First-principles data

Formula	Space group	Case	Theory	Remark	Result
hexagonal lithium scandate	P-6m2	-	DFT (PBE)	-	V/N 12 Å^3/atom
hexagonal ReHf₃S₈	P-6m2	-	PBE+D3(BJ)	doubtful	DOS within ~0.4 eV of EF 0.286 states/eV per atom
monoclinic WNb₃O₈	P2/m	-	DFT (PBE)	doubtful: it includes the strain energy of another functional's geometry	formation energy -2.3 eV atom⁻¹
tetragonal WCuPb₂O₆	I4/m	+3% uniaxial strain along [001]	DFT (PBEsol)	-	DOS within ~0.2 eV of EF 0.131 states/eV per atom; spin polarisation near the Fermi level 46.24 %; maximum local spin moment 0.441 μB; E(ε) − E(0) 2.921 meV per atom; uniaxial stress (+ tensile, − compressive) 2.625 GPa